Calculated properties

According to DFT (r2SCAN), rhombohedral Ag1 F3 Mg1 (R$\bar{3}$c) has a total magnetic moment per atom of 0.00 μB per atom. According to hybrid DFT (HSE06), orthorhombic La1 O4 Sc1 Sr1 (Cmc2$_1$) has a total magnetic moment per atom of 0.00 μB per atom. At the r2SCANh level, tetragonal Al2 Bi1 Se4 (P4/nnc) shows a total magnetic moment per atom of 0.00 μB per atom. At the DFT (r2SCAN) level, triclinic Co12 O35 Sr18 (P1) (remark: the magnetic order is undecided) shows a total magnetic moment per atom of 0.00 μB per atom. At the DFT (r2SCAN) level, tetragonal Dy1 Sb1 Sc1 (P4/nmm) (remark: 4f moments left out; the magnetic order is undecided) shows a total magnetic moment per atom of 0.11 μB per atom. According to DFT (r2SCAN), trigonal Bi15 Mg32 O72 Sb1 (P3) has a total magnetic moment per atom of 0.00 μB per atom. According to DFT (r2SCAN), Zr3Pd4 (R-3) has a total magnetic moment per atom of 0.00 μB per atom. According to hybrid DFT (HSE06), tetragonal Ag1 Ga1 Mg2 Te4 (I$\bar{4}$) has a total magnetic moment per atom of 0.00 μB per atom. At the r2SCAN+U+rVV10 level, triclinic bismuth nickelate (P$\bar{1}$) shows a total magnetic moment per atom of 0.00 μB per atom. At the DFT (r2SCAN) level, orthorhombic Er4 Ge1 Ni3 (Pmm2) (remark: 4f moments left out) shows a total magnetic moment per atom of 0.00 μB per atom. At the r2SCAN+U level, monoclinic Co1 Na4 O3 (Cc) shows a total magnetic moment per atom of 0.00 μB per atom. At the DFT (r2SCAN) level, triclinic Mo3 O36 Sc17 Ti1 (P1) (remark: the magnetic order is undecided) shows a total magnetic moment per atom of 0.02 μB per atom. According to DFT (r2SCAN), rhombohedral Fe7 Pd1 Se16 (R$\bar{3}$) has a total magnetic moment per atom of 0.07 μB per atom. At the r2SCAN+rVV10 level, tetragonal Al1 In2 Ti5 (I4/mcm) shows a total magnetic moment per atom of 0.00 μB per atom. According to DFT (r2SCAN), Sc4Mn4Si7 (I4/mmm) has a total magnetic moment per atom of 0.00 μB per atom. At the DFT (PBEsol) level, rhombohedral La3 Pd4 (R$\bar{3}$) shows a total magnetic moment per atom of 0.00 μB per atom.